DFT (r2SCAN) predicts that CrCm6Si2S14 (P3) has an E_hull of 0.0 meV per atom, an atomization energy per atom of 5.14 eV per atom, a calculated density of 6.80 g/cm3, a total magnetic moment of 0.00 μB per formula unit and a formation enthalpy with spin-orbit coupling of -1.776 eV per atom.